First-principles data

At the r2SCAN-D4//ωB97X-D3(BJ) level, the gas-phase ligand exchange Pt(CH3)2(cod) + GeH4 → PtH(CH3)(cod) + GeH3CH3 (cod: 1,5-cyclooctadiene) (remark: not checked against measurements) shows a transition-state enthalpy at 298 K (relative to the separated reactants, singlet path, step 1 of 2) of 58.2 kJ/mol.
According to DFT-r2SCAN, Au on Si's site next to Se on Si's site in diamond cubic Si (Fd-3m) (net spin 2 μB at charge +1 and 1 μB at charge 0) (remark: the spin is unsure; the carrier changes its orbital on the way; such barriers missed their lab check, and real ones can be far lower) has a Marcus capture barrier (electron capture at charge +1) of 0.20 eV and a Marcus capture barrier (hole capture at charge 0) of 0.08 eV.
According to transition-state theory on RPBE with PBEsol's prefactor, a single In adatom at a square-microfacet (A-type) step on the Pt(111) surface (remark: the same calculation in r2SCAN+rVV10 missed its lab check on barriers; the prefactor is assumed, and may be tenfold off) has a rate per path of descending the step by exchange (25 °C) of 110 s⁻¹, a rate per path of descending the step by exchange (100 °C) of 11000 s⁻¹, a rate per path of descending the step by exchange (250 °C) of 2.3e+06 s⁻¹ and a rate per path of descending the step by exchange (400 °C) of 4.4e+07 s⁻¹.
At the r2SCAN+rVV10 level, Sn3/4H-SiC(0001):H (one H on each top-layer Si) (most stable configuration found, no reaction with the surface) (remark: this method missed its lab check) shows a binding energy per atom against isolated adatoms (positive if bound) of 1.48 eV, an energy to detach one atom as an isolated adatom of 2.58 eV and a binding energy per atom against free atoms (positive if bound) of 1.99 eV.